First-principles data

crystal & space group & case & method & remark & result & experiment \\
\hline
InGaZnO4 (amorphous, quench rate = 270 K/ps) & - & O atom (neighbours Ga at 1.99 Å (which has 5 O), In at 2.07 Å (5 O), In at 2.07 Å (4 O); 3.12 Å from the defect) at an O vacancy holding one H (charge +1; as H on metal; the missing O was bonded to 2 In, 1 Ga and 1 Zn; nearest metals In at 2.0 Å, Zn at 2.2 Å, In at 2.8 Å, Ga at 3.3 Å and Ga at 3.5 Å) & LAK on r2SCAN geometries & such values missed their lab check; a learned potential made the glass; includes a lasting rearrangement of the glass & C_Q (e²qQ/h) of ¹⁷O 4.91 MHz; EFG tensor asymmetry 0.40 & - \\
a C dangling bond (backed by three Si, a C adatom over a second-layer C) near the interface of SiO2 on the polar faces of 4H-SiC (model 2) & - & 0.4 Å into the amorphous SiO2 from interface 1, the Si face, (0001), of 4H-SiC against SiO2 & HISS & one site in one model; shallow levels aren't counted & equilibrium defect charge at EF − EV = 0, referenced to the 4H-SiC valence band 1 e; thermodynamically stable charge state with the Fermi level at the 4H-SiC CBM 0.00 e & - \\
the second transition state in the aqueous oxidation of the Ge-Ge bond of GeH(OH)2-GeH3 (a cluster model of germanium) by H2O2 & - & 3 further explicit waters, etchant at 1 mol/L, multistep oxidation; at this point: Ge-O forms, Ge-Ge breaks and O-O breaks & B3LYP-D4/C-PCM & - & Ge(central)–Ge(leaving) bond length 2.525 Å; abs(ν_imag) 450 cm-1 & - \\
amorphous indium gallium zinc oxide with an atomic ratio of In:Ga:Zn = 1:1:4 & - & O atom (bonded to 2 In, 1 Ga and 1 Zn; 2.95 Å from the defect) at an O vacancy (charge 0; the missing O was bonded to 1 In and 3 Zn; nearest metals Zn at 1.5 Å, Zn at 1.7 Å, Zn at 1.8 Å, In at 2.3 Å and Zn at 3.3 Å) & r2SCAN meta-GGA & not checked against measurements; a learned potential made the glass; with the core hole its sign may differ & O 1s binding energy shift in the initial-state approximation, relative to the O mean in the pristine film 0.35 eV; initial-state O 1s core-level shift (CLS) from the same atom's binding energy in the pristine structure 0.13 eV & - \\
AlF* on Al/Rh-terminated RhAl(110) & - & - & r2SCAN+rVV10//rev-vdW-DF2 & the same calculation in rev-vdW-DF2 missed its lab check & binding energy to the surface (negative if bound) -3.43 eV; ΔEf (vs. Al(s), HF(g), H2(g)) -2.97 eV & - \\
hydroxylated α-Al2O3(0001) surface with 15.3 bridging OH groups per nm² & - & band of the symmetric C-H stretch of CH3 bonded to C (2 modes per cell) at the reacting site after the step O-H* + Hf(MeCp)2Me(OMe) → O-Hf(MeCp)2(OMe)* + CH4, slab model with a cell area of 1.4 nm² & DFT (PBEsol) & not checked against measurements; the product may have lower forms; rough, from few k-points & in-plane infrared intensity Ix + Iy per cell 110 km/mol & - \\
alpha-Ta2C & P-3m1 & - & rev-vdW-DF2 & not checked against measurements & enthalpy of formation -0.64 eV per atom & formation enthalpy -210 kJ/mol, or -0.72 eV/atom (298.15 K) \\
Mo & Im-3m & freestanding (110) thin film (t = 1.12 nm), 5-atomic-layer slab, ordered H adsorption on the top side at a coverage of 7.1 × 10¹⁴ atoms/cm², conduction along [1-1-1] at 300 K & PBEsol on rescaled r2SCAN geometries & not checked against measurements & width-normalized ballistic conductance at ΔEF = -0.2 eV 16.3 G₀/nm; width-normalized ballistic conductance at ΔEF = -0.1 eV 16.7 G₀/nm; width-normalized ballistic conductance at ΔEF = +0.1 eV 19.4 G₀/nm; width-normalized ballistic conductance at ΔEF = +0.2 eV 20.8 G₀/nm & - \\
NO adsorbed on Pt(111) & - & periodic surface cell of 1.29 square nanometres & rev-vdW-DF2 & a forced packing, past saturation & average adsorption energy per adsorbate at a coverage of 13.2 nm⁻² (negative if bound) -1.27 eV; average adsorption energy per adsorbate at a coverage of 14.8 nm⁻² (negative if bound) -1.01 eV & - \\
dissociative electron attachment to gas-phase TaI5 yielding TaI4⁻ + I & - & - & B2GP-PLYP-D3(BJ)//ωB97X-D3(BJ) & not checked against measurements & 0 K thermochemical limit for the reaction 0.04 eV & - \\
anatase (TiO2) & - & nitrogen–aluminum complex (N_O–Al_Ti), minimum-energy configuration at every charge state & DD-r2SCAN & not checked against measurements & P_min (q = +4, EF at VBM), lowest principal value of the elastic dipole tensor Pij (P > 0 for expansion) 14.3 eV; intermediate principal value of the force dipole tensor (elastic dipole, positive for dilation of the crystal) in the +4 charge state, EF at the valence band top 20.7 eV; highest principal component of the elastic dipole tensor, P_max (charge state +4, Fermi level at the valence band maximum, positive for expansion of the host) 24.5 eV & - \\
unsupported 8-cation-layer ZrO2 (011) slab cleaved from the monoclinic P21/c phase & - & 1 HF adsorbed on each surface per 38 Å² cell & one-shot HSE06 on r2SCAN+rVV10 orbitals and geometries & not checked against measurements; sensitive to the arrangement of H & IE shift vs. bare film (from bulk Ev, avg. of both faces) 1.29 eV & - \\